Computed values

Ge2MgTe3 [Immm]; r2SCAN+SOC; spin-orbit-induced spin splitting in the valence band: 0.00 meV; valence-band linear Rashba/Dresselhaus spin-splitting coefficient: 0.00 eV Å; conduction-band spin splitting Δc: 0.00 meV; k-linear conduction-band spin-splitting coefficient: 0.00 eV Å